When BeZnO$_2$ (P3m1) (-1.5% uniaxial strain along [1-100]) is calculated with PBE0@PBE, the calculated E$_g$^dir is 4.656 eV.